Q: What does DFT-PBE give for α-FeF<sub>3</sub> (strained +3.38% in shear between [11-20] and [1-100])?
A: The net magnetic moment μ is 0.00 μB per atom.

Q: What does SevenNet-0 (machine-learned potential) give for NaIrSi<sub>3</sub> [#107] (remark: doubtful: it relaxed to a cell whose proportions differ from the given one's by over 8%; without LO-TO splitting)?
A: The highest optical phonon frequency at Γ is 364 cm⁻¹.

Experiment gives SiC (phase not stated) an electron mass of 0.6 m_e.
Q: What does GFN1-xTB (tight binding) give for 39R-SiC?
A: The electron effective mass is 0.66 m₀.

Q: What does DFT-r2SCAN give for ordered Ge<sub>0.5</sub>Si<sub>0.5</sub>O<sub>2</sub> [#65] (+1% uniaxial deformation along [010]) (remark: doubtful: it includes the strain energy of another functional's geometry)?
A: The ΔE vs. the undeformed cell is 1.839 meV/atom.

Q: What does HSEsol give for Ba<sub>2</sub>TiSnO<sub>6</sub> [#123]?
A: The computed E<sub>g</sub> is 3.95 eV.

Q: What does DFT-r2SCAN give for TaNbSe5 [Cmcm]?
A: The computed E<sub>g</sub> is 0.00 eV.

Task: estimate the MACE-MPA-0 (machine-learned potential) result for WMoNi<sub>3</sub>Al<sub>7</sub> [#149] (remark: without LO-TO splitting).
Answer: highest optical phonon frequency at Γ 321 cm⁻¹

Q: What does PET-OMat-S (machine-learned potential) give for Li<sub>2</sub>Bi [#227]?
A: The formation energy is -0.20 eV/atom.

Task: estimate the MACE-MPA-0 (machine-learned potential) result for Al<sub>2</sub>NP [#160] (-1% uniaxial deformation along [1-100]).
Answer: cell volume per atom 15.1 Å3/atom

Task: estimate the PET-OMat-S (machine-learned potential) result for CaMn<sub>2</sub>Se<sub>3</sub> [#164] (remark: not the ground state).
Answer: bulk modulus K 59 GPa

Q: What does DFT-PBEsol give for Cd4HgSe5 [Cm]?
A: The average Se-site bond length (4 nearest neighbors) is 2.642 Å.

Q: What does MACE-MPA-0 (machine-learned potential) give for cubic CsPbBr3 [Pm-3m] (-0.8% uniaxial strain along [111])?
A: The ΔE vs. the undeformed cell is 0.107 meV/atom and the applied uniaxial stress (σ > 0 for tension) is -0.097 GPa.